First-principles data

DFT (PBE) run on (010)-oriented ordered Ta0.5Nb0.5As0.5P0.5 surface (space group Imm2), film 10.3 angstroms in thickness finished: D(E) averaged from about 0.2 eV below to about 0.2 eV above EF = 0.565 states/eV per atom
DFT (PBEsol) run on (11-20)-oriented HfN2V surface (space group P-6m2), film 8.9 angstroms in thickness finished: D(E) averaged from about 0.2 eV below to about 0.2 eV above EF = 0.564 states/eV per atom
r2SCAN meta-GGA run on (110)-oriented CoFe2Ni surface (space group P4/mmm), film 6.0 angstroms in thickness finished: D(E) averaged from about 0.2 eV below to about 0.2 eV above EF = 0.639 states/eV per atom, spin polarization around the Fermi energy = -42.60 %, maximum spin magnetic moment on a single atom = 3.084 μ_B
AM05 run on Si2Zr (space group Cmcm) finished: D(E) averaged from about 0.2 eV below to about 0.2 eV above EF = 0.236 states/eV per atom
PBE+D3 run on CuPt-ordered GaAs0.5Sb0.5 (remark: doubtful) finished: D(E) averaged from about 0.2 eV below to about 0.2 eV above EF = 0.030 states/eV per atom
DFT-LDA run on CrAs (space group Pnma), (100) surface, 8.4 Å film (remark: doubtful: the cells may differ in a second way, such as a distortion that only some of them made, so their differences needn't come from the stated change) finished: D(E) averaged from about 0.2 eV below to about 0.2 eV above EF = 0.645 states/eV per atom, spin polarization around the Fermi energy = 44.85 %, maximum spin magnetic moment on a single atom = 3.293 μ_B
DFT (PBE) run on Fe, (110) surface slab, ~8 Å thick finished: D(E) averaged from about 0.2 eV below to about 0.2 eV above EF = 1.145 states/eV per atom, spin polarization around the Fermi energy = -4.03 %, maximum spin magnetic moment on a single atom = 2.577 μ_B
DFT (PBE) run on (101)-oriented CuO surface (space group P42/mmc), film 5.1 angstroms in thickness finished: D(E) averaged from about 0.2 eV below to about 0.2 eV above EF = 0.674 states/eV per atom
AM05 run on (11-20)-oriented NNa3 surface (space group P6/mmm), film 8.9 angstroms in thickness finished: D(E) averaged from about 0.2 eV below to about 0.2 eV above EF = 0.291 states/eV per atom
DFT (PBE) run on ZrTiN2 (space group P-6m2), (11-20) surface, 9.1 Å film finished: D(E) averaged from about 0.2 eV below to about 0.2 eV above EF = 0.523 states/eV per atom
DFT-LDA run on ZrTe2 (space group P-3m1) finished: D(E) averaged from about 0.2 eV below to about 0.2 eV above EF = 0.341 states/eV per atom, mean Fermi velocity ⟨vF⟩ = 5.348 10⁵ m/s
optB88-vdW run on ordered Ga0.2Al0.8, (001) surface slab, ~12 Å slab cut parallel to the {311} planes of the cubic parent structure (remark: doubtful) finished: D(E) averaged from about 0.2 eV below to about 0.2 eV above EF = 0.332 states/eV per atom